DFT results

| formula | symmetry | functional | electronic density of states at the Fermi level N(EF) [per eV per atom] |
|---|---|---|---|
| orthorhombic intermetallic BaLaZn4 | Imm2 | r2SCAN meta-GGA | 0.73 |